Calculated properties

Mg2Ni3Sn3 (P63/mcm) was studied in DFT (r2SCAN), where its reflectivity (450 nm) equals 55 %, its reflectivity (550 nm) equals 62 %, its reflectivity (633 nm) equals 64 % and its reflectivity (650 nm) equals 63 %.